Hf5O2N5 in C2/m, (101) surface; r2SCAN; work function: 3.6 eV
YCu in Pm-3m, (111) surface; r2SCAN+rVV10; surface energy: 1.5 J/m²
Hf₂SnN MAX phase; PBEsol; magnetic moment: 0.0 μB per atom
CaVF₅ in C2/c; r2SCAN; calculated least direct gap: 1.16 eV
SiC6As2H18Cl4 in P21/c, (101) surface; r2SCAN+rVV10; surface energy: 0.1 J/m²
ordered Cd₀.₂₅Zn₀.₇₅Te in P4̄m2; r2SCAN+rVV10; volume: 30 Å³ per atom
LaAg(CO₃)₂ in Pmc2₁; r2SCAN+rVV10; calculated band gap: 3.5 eV
InAsS₄ in I4̄, hydrogen interstitial (Hᵢ); the study of a defect (r2SCAN, against HSE06's band edges); defect's formation energy in mid-gap, under the growth that favours it: 0.98 eV
PbTiTeO₆ in P312; r2SCAN; magnetic moment: 0.0 μB per atom
Tb₂TeSe₂ in Immm; HSE06 (remark: 4f levels left out); calculated least direct gap: 2.50 eV; calculated band gap with spin-orbit coupling: 1.88 eV
Tb₂Mo₂C₃ in C2/m, neutral missing carbon atom (v_C); r2SCAN (remark: 4f moments left out); change of the net moment by a vacancy: 0.00 μB
Sr15Ni16VO48 in P1; r2SCAN+U; volume: 12 Å³ per atom